First-principles data

Task: estimate the SevenNet-l3i5 (machine-learned potential) result for GaPt$_{2}$Ti in P6$_{3}$/mmc (remark: without LO-TO splitting).
Answer: maximum zone-center phonon frequency (no LO-TO splitting) 217 1/cm

Q: What does HSE06+D3 give for In2Ga2S3Se in P3m1 (at 4.5 GPa) (remark: without LO-TO splitting)?
A: The maximum zone-center phonon frequency (no LO-TO splitting) is 357 1/cm.

Task: estimate the GGA-PBEsol result for Ca4SSe3 in Pmmm (remark: without LO-TO splitting).
Answer: maximum zone-center phonon frequency (no LO-TO splitting) 249 1/cm

Task: estimate the PET-MAD-S 1.6 (machine-learned potential) result for AuSr$_{2}$N in R$\bar{3}$m (remark: without LO-TO splitting).
Answer: maximum zone-center phonon frequency (no LO-TO splitting) 349 1/cm

Q: What does r²SCAN give for AlV$_{5}$ in Cmmm (under 5 GPa) (remark: without LO-TO splitting)?
A: The maximum zone-center phonon frequency (no LO-TO splitting) is 410 1/cm.

Q: What does HSE give for IrLaSb$_{2}$ in P4/nmm (remark: without LO-TO splitting)?
A: The maximum zone-center phonon frequency (no LO-TO splitting) is 189 1/cm.

Task: estimate the PET-OMAD-S+D3(BJ) (machine-learned potential) result for CdCa$_{2}$IBr$_{5}$ in Cm (under uniaxial strain of +1.2% in the [010] direction) (remark: without LO-TO splitting).
Answer: maximum zone-center phonon frequency (no LO-TO splitting) 237 1/cm

Task: estimate the vdW-DF2 result for NiAs-type titanium monosulfide (+3% shear deformation between [11$\bar{2}$0] and [1$\bar{1}$00]) (remark: without LO-TO splitting).
Answer: maximum zone-center phonon frequency (no LO-TO splitting) 304 1/cm

Q: What does r2SCAN+D3(BJ) give for boron monoselenide in R$\bar{3}$m (remark: without LO-TO splitting)?
A: The maximum zone-center phonon frequency (no LO-TO splitting) is 1044 1/cm.

Q: What does GGA-PBEsol give for low-pressure magnesium boron nitride (biaxially strained by +1.5% in the (0001) plane, cell otherwise fixed) (remark: without LO-TO splitting)?
A: The maximum zone-center phonon frequency (no LO-TO splitting) is 1792 1/cm.

Q: What does LDA give for Mg$_{2}$H$_{2}$O$_{3}$ in P$\bar{3}$m1 (under uniaxial strain of -3% in the [11$\bar{2}$0] direction) (remark: without LO-TO splitting)?
A: The maximum zone-center phonon frequency (no LO-TO splitting) is 3800 1/cm.

Q: What does r2SCAN+D3(BJ) give for PtSnSSe$_{3}$ in P3m1 (remark: without LO-TO splitting)?
A: The maximum zone-center phonon frequency (no LO-TO splitting) is 324 1/cm.

Q: What does PET-OMat-S (machine-learned potential) give for ordered BaIn$_{0.5}$Al$_{1.5}$ in Cm (remark: without LO-TO splitting)?
A: The maximum zone-center phonon frequency (no LO-TO splitting) is 246 1/cm.

Task: estimate the PET-OMat-S (machine-learned potential) result for MoTa$_{4}$Ti in C2/m (under uniaxial strain of +1.5% in the [100] direction) (remark: without LO-TO splitting).
Answer: maximum zone-center phonon frequency (no LO-TO splitting) 224 1/cm

Task: estimate the GFN1-xTB (tight binding) result for tungsten in P6/mmm (remark: without LO-TO splitting).
Answer: maximum zone-center phonon frequency (no LO-TO splitting) 200 1/cm

Q: What does r²SCAN give for CaCoPH in R-3m (remark: without LO-TO splitting)?
A: The maximum zone-center phonon frequency (no LO-TO splitting) is 1654 1/cm.

Task: estimate the GGA-PBEsol result for In$_{3}$Sc$_{4}$N$_{7}$ in Immm (remark: without LO-TO splitting).
Answer: maximum zone-center phonon frequency (no LO-TO splitting) 622 1/cm

Task: estimate the HSE result for In$_{2}$CoAgAu$_{2}$ in P$\bar{4}$m2 (remark: not the ground state; without LO-TO splitting).
Answer: maximum zone-center phonon frequency (no LO-TO splitting) 159 1/cm

Q: What does GGA-PBEsol give for GeSi10C in P3m1 (remark: without LO-TO splitting)?
A: The maximum zone-center phonon frequency (no LO-TO splitting) is 718 1/cm.

Task: estimate the PET-OMat-S (machine-learned potential) result for Co2GaGe in Fm-3m (remark: without LO-TO splitting).
Answer: maximum zone-center phonon frequency (no LO-TO splitting) 207 1/cm

Q: What does r²SCAN give for AlIn$_{3}$N$_{2}$SbP in Cm (remark: without LO-TO splitting)?
A: The maximum zone-center phonon frequency (no LO-TO splitting) is 661 1/cm.

Task: estimate the EAM (force field) result for Ti2Pt in I4/mmm (remark: without LO-TO splitting).
Answer: maximum zone-center phonon frequency (no LO-TO splitting) 262 1/cm

Q: What does r²SCAN give for ordered Ge$_{0.2}$Si$_{0.8}$ in Imma (remark: without LO-TO splitting)?
A: The maximum zone-center phonon frequency (no LO-TO splitting) is 508 1/cm.

Q: What does GGA-PBEsol give for Ca$_{2}$O$_{2}$Cl$_{3}$ in C2/m (under uniaxial strain of -1% in the [100] direction) (remark: without LO-TO splitting)?
A: The maximum zone-center phonon frequency (no LO-TO splitting) is 1143 1/cm.